Computed values

Formula  System  Functional  Remark  Result
indium gallium oxide (amorphous, 1 In per 2 Ga)  O atom (neighbours Ga at 1.84 Å (which has 4 O), Ga at 1.89 Å (4 O), In at 2.35 Å (6 O), In at 2.54 Å (3 O); 3.66 Å from the defect) at an O vacancy holding one H (charge -1; as H on metal; the missing O was bonded to 1 In and 3 Ga; nearest metals Ga at 1.7 Å, Ga at 1.9 Å, Ga at 2.2 Å, In at 2.5 Å and Ga at 3.4 Å)  r²SCAN  not checked against measurements; a learned potential made the glass; it may ionize in a larger cell; metals trap two of the electrons, and in HSE06 such forms are almost never as stable as charge +1; without the cell's charged background, about 0.2 eV higher per unit of positive charge; with the core hole its sign may differ  initial-state contribution to the O 1s binding energy shift from the average over O atoms in the defect-free film 0.17 eV; ΔEB(O 1s, initial state) with respect to the same site in the defect-free cell -0.68 eV
gas-phase protonolysis SiH3N(CH3)2 + CH3SH → SiH2(N(CH3)2)(SCH3) + H2  -  CCSD(T)//ωB97X-D3(BJ)  the same calculation in ωB97M-V missed its lab check on activation energies  enthalpy of the singlet transition state relative to the separated reactants at 298 K 163.1 kJ mol⁻¹
gaseous Y((CH3)3CNH)Cl2  -  ωB97X-D3(BJ)  -  μ 4.68 D
H-terminated Ge(111) (one H per surface Ge atom)  etch step (*Ge)SiI3 + HCl(g) → *GeH + SiI3Cl(g) (HCl breaking the last Si-Ge back bond), 1.25 nm² surface cell  HSE06-D3(BJ)//r2SCAN+rVV10  r2SCAN+rVV10 missed its lab check on barriers  E(TS) − E(adsorbed reactants) 2.24 eV; transition-state energy minus the sum of the isolated reactant energies 1.96 eV; backward barrier from the surface-bound products 2.28 eV; overall energy barrier (largest increase from any state to a subsequent one, including desorption) 2.24 eV
gas-phase protolysis Co(EtCp)2 + HCOOH → Co(EtCp)(HCOO) + EtCpH  EtCpH: 1-ethylcyclopentadiene  ωB97M-V//ωB97X-D3(BJ)  this method missed its lab check on transition metals' reaction enthalpies; a ground state's spin is unsure  heat of reaction ΔH at 298 K 15.2 kJ mol⁻¹; ΔrG(100 °C, 1 bar) -2.8 kJ mol⁻¹; ΔrG(200 °C, 1 bar) -6.7 kJ mol⁻¹; ΔrG(300 °C, 1 bar) -10.4 kJ mol⁻¹; ΔrG(400 °C, 1 bar) -13.9 kJ mol⁻¹
interstitial H in amorphous In-Sn oxide (In:Sn = 9:1)  153-atom sample no. 6  r²SCAN  a learned potential made the glass; not checked against measurements; the RPA puts such levels lower in energy; the trap may ionise in a larger cell  defect level +1/-1 below EC (positive = below the CBM), with each charge state at its minimum-energy site -1.22 eV
the second intermediate in the aqueous cleavage of the Si-Si bond of SiH2F-SiH3 (a cluster model of silicon) by water (helped by H3PO4)  3 further explicit waters, etchant at 1 mol/L, associative path; at this point: with the bond broken and a new group on the center  B3LYP-D4/C-PCM  -  internuclear distance of the scissile Si–Si bond to the leaving group 4.231 Å; silicon–oxygen distance in the new bond 1.635 Å; angle between the newly formed bond and the leaving-group bond 43 deg
rock-salt MgO  point defect C_O, total magnetic moment 1 μB for q = +5 and 0 μB for q = +4  DD-r2SCAN  it has rearranged away from the named sites; one charge is never the lowest (negative U); an unsure charge correction; such values missed their lab check  vertical luminescence energy for conduction-band electron capture, initial defect charge +5 5.60 eV; vertical optical transition energy for hole ionization at q = +5 3.02 eV
*C2H5 → *C2H4 + *H on the Al/Ru-terminated RuAl(110) facet  -  rev-vdW-DF2  -  length of the breaking C-H bond in the transition state 1.51 Å; TS imaginary mode frequency with a frozen slab (absolute value) 803 cm^-1; q_ads(TS), net Bader charge -0.39 e; zero-point energy correction to the forward activation energy -0.09 eV
amorphous In-Ga oxide (In:Ga = 1:5)  O atom (bonded to 2 In and 1 Ga; 3.29 Å from the defect) at interstitial H (charge +1; as a hydroxyl; nearest metals Ga at 2.3 Å, In at 2.4 Å, Ga at 2.5 Å, In at 2.7 Å and Ga at 2.8 Å)  r²SCAN  not checked against measurements; a learned potential made the glass; without the cell's charged background, about 0.2 eV higher per unit of positive charge; with the core hole its sign may differ  initial-state contribution to the O 1s binding energy shift from the average over O atoms in the defect-free film -0.38 eV; ΔEB(O 1s, initial state) with respect to the same site in the defect-free cell 0.27 eV
(0001) face of hexagonal-phase La2O3 after hydroxylation, with OH at an areal density of 10.0 nm⁻²  C atom (bonded to H, O and 2 C) of intact adsorbed iPrOH, surface coverage 0.83 nm⁻²  r2SCAN on r2SCAN+rVV10 geometries  one of several forms of this termination; the surface is metastable, as it has a lower form  atoms-in-molecules (AIM) charge on C in the ground state 0.58 e
amorphous In-Zn oxide (In:Zn = 2:1)  O atom (bonded to 2 In and 2 Zn at 1.98 to 2.26 Å), defect-free, quenched sample 6  LAK on r2SCAN geometries  such values missed their lab check; a learned potential made the glass  C_Q(¹⁷O) -3.44 MHz
zinc-blende ZnS(110), with one H2S for each top Zn, a third of them split into SH and H  band of the S-H stretch of hydrogen-bonded SH2 bonded to Zn (one mode per cell) at the reacting site after the step S-H* + HfCl4 → S-HfCl3* + HCl, 1.2 nm² cell  PBEsol  the product may have lower forms  average length of the bonds undergoing the stretching vibration 1.414 Å
non-crystalline In–Ga–Zn oxide with [In]:[Ga]:[Zn] = 2:1:3  In atom (bonded to 5 O; 3.81 Å from the defect) at interstitial H (charge -1; as H on metal; nearest metals Zn at 1.6 Å, In at 1.9 Å, In at 3.1 Å, In at 3.3 Å and Zn at 3.5 Å)  r²SCAN  such values missed their lab check, which had only other elements; a learned potential made the glass; usually not the lowest form at this charge  ¹¹⁵In C_Q 207 MHz; quadrupolar asymmetry 0.46
gallium zinc oxide (amorphous, 1 Ga per 2 Zn)  O atom (bonded to 2 Ga and 2 Zn; 2.75 Å from the defect) at an O vacancy (charge 0; the missing O was bonded to 1 Ga and 2 Zn; nearest metals Ga at 1.5 Å, Zn at 1.5 Å, Zn at 1.9 Å, Ga at 3.0 Å and Zn at 3.3 Å)  LAK on r2SCAN geometries  such values missed their lab check; a learned potential made the glass  C_Q(¹⁷O) 2.62 MHz
amorphous phase of InGaZnO4 (3 K/ps quench)  Zn atom (bonded to 4 O; 3.51 Å from the defect) at an O vacancy with one H 3.6 Å away (charge -1; as H on metal; the missing O was bonded to 2 In and 1 Zn; the metals nearest to the vacant site are Zn at 1.4 Å, Ga at 1.5 Å, In at 2.4 Å, Zn at 2.9 Å and Zn at 3.5 Å)  r²SCAN  such values missed their lab check; a learned potential made the glass; metals trap two of the electrons, and in HSE06 such forms are almost never as stable as charge +1  ⁶⁷Zn quadrupole coupling C_Q (eQV_zz/h) 32.9 MHz; quadrupolar asymmetry 0.46